DFT results

According to r2SCAN meta-GGA, the (10-10) surface of Y6RuGa2 [P-62m] (13.4 Å film) has a surface energy per unit area of 1.08 J/m².
According to vdW-DF, a neutral gold vacancy defect (Vac_Au) in Ti3AuH3 [#223] (supercell size: 28 atoms) has a mean density of states in a window of roughly ±0.4 eV centred on E_F of 0.724 states/eV per atom.
According to MACE-MPA-0 (machine-learned potential), LaMo2Si2C [#123] has a K_0 of 176 GPa.
According to HISS, bismuth at the selenium position (Bi_Se) in Nb2Pt3S8Se2 [#164] (1 in every 6 substituted) has a mean density of states in a window of roughly ±0.4 eV centred on E_F of 0.273 states/eV per atom.
At the GGA-PBEsol level, lithium at the gallium position (Li_Ga) (site 1 of 2) in hexagonal digallium trisulfide (1 in every 12 substituted) shows a substitutional energy of 0.21 eV.
At the DSH level, Y6ScAlN8 [P2/m] shows a theoretical largest eigenvalue gap in the neighborhood of the Fermi level of 1.289 eV and a theoretical energy of the lowest unoccupied state relative to the highest occupied state of 1.289 eV.
At the PBEsol+SOC level, TaCo4Ga3 [#139] shows a mean density of states in a window of roughly ±0.2 eV centred on E_F of 0.405 states/eV per atom, a max. atomic spin moment m_s of 0.604 μ_B and a maximum absolute m_orb over all atomic sites of 0.032 μ_B.
According to GGA-PBEsol, a neutral aluminum antisite on the palladium site (Al_Pd) (12-fold site) in PtPd2Al [#69] (supercell size: 32 atoms) has a mean density of states in a window of roughly ±0.4 eV centred on E_F of 0.469 states/eV per atom.
At the HSE06 hybrid DFT level, titanium at the vanadium position (Ti_V) (site 1 of 3) in V3Cr4 [#160] (1 in every 12 substituted) shows a mean density of states in a window of roughly ±0.4 eV centred on E_F of 0.595 states/eV per atom.
At the r2SCAN+rVV10 level, a free-standing 2D crystal of molybdenum(IV) telluride [#187] (4-layer-thick film) shows a cleavage energy E_cl of 0.24 J/m².
At the EV93 level, InAl5As6 [#5] (remark: doubtful) shows an average electron effective mass of 0.36 mₑ.
At the HSE06 hybrid DFT level, a (100)-oriented slab of CaAgCuSi2 (thickness ≈ 8 Å, Pd substituted for the outermost Ag) shows a vacuum work function of 4.11 eV.
According to r2SCAN meta-GGA, a neutral gold antisite on the zinc site (Au_Zn) in Mg2Sc2Au2AgZn [#115] (supercell size: 32 atoms, reference: pure elements) has an E_f of -0.86 eV.
At the LMBJ level, BaSrGe2N4 [#82] shows a directionally averaged hole effective mass (harmonic mean) of 1.177 mₑ.
At the HISS level, SrLaAgSeTe2 [#63] shows a theoretical largest eigenvalue gap in the neighborhood of the Fermi level of 1.859 eV and a theoretical energy of the lowest unoccupied state relative to the highest occupied state of 1.859 eV.
At the HSE06 hybrid DFT level, a (11-20) slab of TaTi2SiC4 [#156] (8.2 Å slab) (remark: doubtful: it includes the strain energy of another functional's geometry) shows a surface energy per unit area of 1.98 J/m².